orthorhombic Ta5Pd (Cmmm, No. 65) | PET-MAD-S 1.6 (machine-learned potential) | volume per atom 17.5 Å3/atom
RuSn8 (P-62m) | DFT (PBEsol) | volume per atom 24.8 Å3/atom